Within WC, an ultrathin sheet of ZrTeSe (remark: doubtful: it includes the strain energy of another functional's geometry) is found to have an enthalpy of mixing from the two-dimensional end members ZrTe2 and ZrSe2 of the same structure type of 5.445 meV atom⁻¹.